lanthanum palladium germanide LaPd4Ge2 (space group P42/mnm, tetragonal) / DFT-r2SCAN / volume: 17.7 Å³/atom
Mg-Pt-Ag compound Mg6Pt2Ag (space group P-3m1, trigonal), (10-11) slab, 14.4 Å thick / DFT-PBEsol / density of states within about 0.2 eV of the Fermi level: 0.419 states/eV per atom
TaTi3Ru4Ni4Pt4 (space group Immm) / MACE-MPA-0 (machine-learned potential) / energy of formation: -0.55 eV/atom
Mg-Pd-In compound Mg3Pd4In2 (space group P-3m1, trigonal), neutral In vacancy, 36-atom cell, μ_i = μ_i(pure element) / DFT-PBEsol / defect formation energy: 2.28 eV
K2Na2ThO4 (space group C2/m), (001) surface, 7.1 Å film / DFT-HSE06 / surface energy: 0.30 J/m2
IrGa2 (space group P-62m), (10-10) surface, 6.1 Å film / GAM (remark: doubtful) / density of states within about 0.2 eV of the Fermi level: 0.607 states/eV per atom
rubidium potassium iodide Rb4KI5 (space group I4/mmm, tetragonal) / N12 / mean electron mass: 0.35 m_e
VWS2Se2 (space group P3m1, trigonal), neutral S vacancy (site 3 of 4), 36-atom cell, μ_i = μ_i(pure element) / r²SCAN+D3(BJ) / defect formation energy: 1.90 eV
Sc4RuCu2Ga (space group R-3m), (10-10) surface, 5.3 Å film / DFT-PBEsol / surface energy: 1.72 J/m2
HoH2O2Cl (space group P21/m, monoclinic) / DFT-PBEsol / largest spin moment on one atom: 3.878 μB
AcAt3, (0001)-oriented film, ~12 Å thick, outermost At replaced by Br / r²SCAN-L / ionization energy: 5.21 eV
Cd5ZnS6 (space group Pm), neutral Cd interstitial, 24-atom cell / DD-RSH-CAM / calculated widest gap near the Fermi level: 1.089 eV / calculated gap between filled and empty levels: 0.907 eV